Computed values

| crystal | symmetry | system | functional | remark | result |
|---|---|---|---|---|---|
| trigonal Nb2CuCS2 | P3m1 | - | r2SCAN | metallic, and in good metals electrons carry most of the heat | electron thermal conductivity k_e at 300 K (WF law) 11 W/mK; bulk/shear modulus ratio 2.13; longitudinal sound velocity 6.59 km s⁻¹; speed of sound (transverse waves) 3.54 km s⁻¹; Debye velocity 3.95 km s⁻¹; Θ_D 480 K; κ_min 1.3 W/mK |
| orthorhombic Cu2BaGeSe4 | I222 | - | r2SCAN+rVV10 | - | V_zz(Se) 29.5 ×10²¹ V/m²; η_Q(Se) 0.53 |
| hexagonal AlAuHf | P-62m | - | r2SCAN | - | stiffness matrix element C11 239 GPa; stiffness matrix element C12 91.8 GPa; stiffness matrix element C13 122 GPa; stiffness matrix element C33 229 GPa; stiffness matrix element C44 99.2 GPa |
| tetragonal Zn5AgPd2 | I4/mmm | - | r2SCAN | - | R(450 nm) 47 %; R(550 nm) 78 %; R(633 nm) 84 %; R(650 nm) 85 % |
| rhombohedral NbAgBa3S6 | R-3c | - | r2SCAN+rVV10 | - | calculated band gap E_g 0.91 eV |
| monoclinic Zr6C5 | C2/m | - | r2SCAN | - | absorption cross section per particle volume (C_abs/V) for a small sphere immersed in water, 400 to 700 nm 14 μm²/μm³; absorption cross section per particle volume (C_abs/V) for a small sphere immersed in water, 700 to 1350 nm 7.1 μm²/μm³ |
| tetragonal Ga2RuCo | P4/mmm | 99Ru Mössbauer spectrum | r2SCAN | - | Ru IS vs. Ru metal -0.56 mm/s; Ru quadrupole coupling constant -0.14 mm/s; V_zz(Ru) -1.79 ×10²¹ V/m²; η_Q(Ru) 0.63 |
| Na2LiMoCl6 | R3 | - | r2SCAN+U | - | magnetization 0.15 T |
| hexagonal Zn3RuNb2 | P63/mmc | - | r2SCAN | - | ρλ product along the least favorable axis 17.0 ×10⁻¹⁶ Ω m² |
| orthorhombic RuFe5Ti6 | Immm | - | r2SCAN | - | imaginary dielectric function ε_2 (interband only) at 0.5 eV 19; imaginary dielectric function ε_2 (interband only) at 0.75 eV 18; imaginary dielectric function ε_2 (interband only) at 1 eV 18; imaginary dielectric function ε_2 (interband only) at 1.25 eV 18; imaginary dielectric function ε_2 (interband only) at 1.5 eV 22; imaginary dielectric function ε_2 (interband only) at 2 eV 36 |
| rhombohedral Al6Ga3Ag2 | R-3m | - | r2SCAN | - | atomic volume 16.5 Å³ per atom |
| orthorhombic AuPd2Sr2 | Immm | - | r2SCAN | - | atomic volume 24.1 Å³ per atom |
| Fr5ReO6 | C2/m | - | r2SCAN + spin-orbit coupling | - | spin splitting ΔE_VB 0.00 meV; spin-splitting coefficient α_VB 0.00 eV Å; spin splitting Δ_CB 0.00 meV; conduction-band spin-splitting constant α 0.00 eV Å |
| tetragonal AuPd14Cr | P4/mmm | - | r2SCAN | - | net magnetic moment μ 0.01 μB/atom |
| trigonal UGaKCl6 | P-31c | - | r2SCAN+U | - | absolute value of the spin moment μ_S at the U site (SOC included) 1.78 μB; total spin moment M_spin with spin–orbit coupling (SOC) 1.90 μB per formula unit |
| Sc3Mn4Ge4 | Immm | - | r2SCAN | - | K_0 92 GPa |
| orthorhombic K2Se3 | Cmc21 | - | r2SCAN+rVV10 | - | conduction-band effective mass along a 0.25 m_e; electron m* (∥ c) 0.54 m_e; conduction-band effective mass along b 7.2 m_e |
| orthorhombic CuY4S3 | Cmmm | - | r2SCAN | - | ρλ product along the least favorable axis 21.8 ×10⁻¹⁶ Ω m² |
| orthorhombic PdIrY2Si4 | Amm2 | - | r2SCAN | - | density of states at the Fermi energy including spin-orbit interaction 0.32 per eV per atom |
| V2Fe4GeSi | P4/mmm | - | r2SCAN | - | 4p-projected electron count per Ge site in the occupied bands 3.3; occupied Ge 4p band centre relative to E_F -4.92 eV; 3p-projected electron count per Si site in the occupied bands 3.2; occupied Si 3p band centre relative to E_F -4.85 eV |
| trigonal TaCoTe2 | P3m1 | - | r2SCAN+rVV10 | - | 3d-projected electron count per Co site in the occupied bands 8.0; Co 3d-band center vs. VBM (occupied states) -2.02 eV; 5d-projected electron count per Ta site in the occupied bands 4.0; Ta 5d-band center vs. VBM (occupied states) -2.91 eV; 5s-projected electron count per Te site in the occupied bands 1.8; Te 5s-band center vs. VBM (occupied states) -11.75 eV |
| tetragonal Ag4IrY5 | P4/mmm | - | r2SCAN | - | E_f -0.44 eV per atom |
| triclinic V2O3F3 | P1 | - | r2SCAN+U | - | maximum integrated spin magnetization within an atomic sphere 0.73 μB |
| tetragonal AlFeMn2 | P4mm | - | r2SCAN | - | V_zz(Fe) 0.89 ×10²¹ V/m²; η_Q(Fe) 0.00; V_zz(Al) -0.41 ×10²¹ V/m²; η_Q(Al) 0.00; Al quadrupolar coupling magnitude 1.45 MHz; highest Al NQR frequency 0.434 MHz |
| GaAlP2S8 | P222 | - | r2SCAN+rVV10 shifted to the HSE06 gap | - | refractive index extrapolated to infinite wavelength 2.09; electronic dielectric constant 4.37; refractive index at 589 nm 2.16; birefringence in the long-wavelength limit 0.128; birefringence at a wavelength of 589 nm 0.139; ν_d 23 |
| Cs4TlCl6 | R-3 | - | r2SCAN+rVV10 | - | Cl 3p-band center vs. VBM (occupied states) -1.92 eV |
| Rb2PbZnI6 | R3 | - | r2SCAN+rVV10 | - | energy above the ground-state hull 94 meV/atom; energy of cohesion 2.55 eV per atom; density ρ 4.42 g/cm^3; formation enthalpy with spin-orbit coupling -1.007 eV per atom |
| trigonal Al3Ga7Ag | P3m1 | - | r2SCAN | - | Fermi-level density of states 0.33 per eV per atom |
| Sr8P5Te | I-4 | - | r2SCAN+rVV10 | - | R(450 nm) 36 %; R(550 nm) 25 %; R(633 nm) 21 %; R(650 nm) 20 % |
| monoclinic C12H24S4 | P21 | - | r2SCAN+rVV10 | - | VB1–VB2 splitting 0.00 eV |
| TaRu2Zn | P4/mmm | - | r2SCAN | - | shear modulus 106 GPa; Young's modulus (Y) 276 GPa; lateral contraction ratio ν 0.31; density ρ 12.8 g/cm^3; modulus of hydrostatic compression 240 GPa; universal anisotropy 0.11 |
| orthorhombic AgMg3Ca | Cmmm | - | r2SCAN | - | V_zz(Ca) -1.03 ×10²¹ V/m²; η_Q(Ca) 0.63; Ca quadrupolar coupling magnitude 1.02 MHz; highest Ca NQR frequency 0.209 MHz; V_zz(Ag) 3.35 ×10²¹ V/m²; η_Q(Ag) 0.62 |